transition-state theory on r²SCAN+rVV10 predicts that the reaction OH* + Si(OH)(OtBu)3 → C12H27O4Si* + H2O (Si(OH)(OtBu)3 = tris(tert-butoxy)(hydroxy)silane) on amorphous SiO2 with 4.1 OH per nm² (1.45 nm² cell, gas at 10 Pa) (remark: this method missed its lab check on sticking probabilities; one patch of a glass that a learned potential made; the slab has a lower form; with estimated vibrations) has a log10 of the net rate per site in s⁻¹ at 150 °C, ignoring competing reactions of -4.3, a log10 of the net rate per site in s⁻¹ at 250 °C, ignoring competing reactions of -2.7, a log10 of the net rate per site in s⁻¹ at 350 °C, ignoring competing reactions of -2.8 and a log10 of the net rate per site in s⁻¹ at 450 °C, ignoring competing reactions of -2.8.

transition-state theory on r²SCAN+rVV10 predicts that the reaction AlMe3 → AlMe2* + Me* (AlMe3 = trimethylaluminium) at a full inhibitor layer of bis(dimethylamino)dimethylsilane (bound by SiMe2(NMe2)2 → SiC4H12N* + C2H6N*; 1.3 per nm²), less one molecule per cell, on bare W(110) surface (1.48 nm² cell, gas at 10 Pa) (remark: not checked against measurements; from a constrained structure, not a true saddle; the product can fall back, so it assumes a further step that takes 1 s; with estimated vibrations) has a log10 of the net rate per site in s⁻¹ at 150 °C, ignoring competing reactions of 3.4, a log10 of the net rate per site in s⁻¹ at 250 °C, ignoring competing reactions of 2.8 and a log10 of the net rate per site in s⁻¹ at 350 °C, ignoring competing reactions of 2.3.